DFT-HSE06 run on fluorite CaF2, V_Ca defect, total magnetic moment 1 μB for q = +1 and 0 μB for q = 0 (remark: such values missed their lab check) finished: lattice relaxation energy in charge state 0, starting from the relaxed structure of charge state +1 = 3.61 eV
DFT-r2SCAN run on BN (F-43m), Ni on B's site, net spin 2 μB at charge -1 and 1 μB at charge -2 (remark: such values missed their lab check) finished: lattice relaxation energy in charge state -1, starting from the relaxed structure of charge state -2 = 0.44 eV, Huang–Rhys factor for lattice relaxation after the charge-state change -2 → -1, evaluated in charge state -1 = 5.1, effective vibrational energy ħΩ of the charge -1 state along the -1/-2 configuration coordinate = 70 meV, lattice relaxation energy in charge state -2, starting from the relaxed structure of charge state -1 = 0.42 eV, Huang–Rhys factor for lattice relaxation after the charge-state change -1 → -2, evaluated in charge state -2 = 4.9, effective vibrational energy ħΩ of the charge -2 state along the -1/-2 configuration coordinate = 67 meV
HISS run on alpha-Al2O3 (R-3c), Cu_i defect, net magnetization 1 μB (q = 0), 0 μB (q = -1), metastable geometry for q = 0 (remark: one charge is never the lowest (negative U); such values missed their lab check) finished: lattice relaxation energy in charge state 0, starting from the relaxed structure of charge state -1 = 2.48 eV, lattice relaxation energy in charge state -1, starting from the relaxed structure of charge state 0 = 2.27 eV
DD-r2SCAN run on 2H-WSe2, H_i defect, total magnetic moment 0 μB for q = +1 and 1 μB for q = 0 (remark: such values missed their lab check) finished: lattice relaxation energy in charge state +1, starting from the relaxed structure of charge state 0 = 0.34 eV, Huang–Rhys factor for lattice relaxation after the charge-state change 0 → +1, evaluated in charge state +1 = 20, effective vibrational energy ħΩ of the charge +1 state along the +1/0 configuration coordinate = 17 meV, effective vibrational energy ħΩ of the charge 0 state along the +1/0 configuration coordinate = 12 meV, photoluminescence linewidth at 0 K for recombination of a valence-band hole with the defect in charge state 0 = 0.17 eV